Computed values

SnSiGe2(10-10) slab in #186, H-passivated thin film, t = 7.1 Å
functional: PBE
E_vac − E_VBM: 4.5 eV

FeCoB2(100) slab in #31, t_film = 4.5 Å
functional: PET-OMat-S (machine-learned potential)
surface energy per unit area: 3.0 J/m²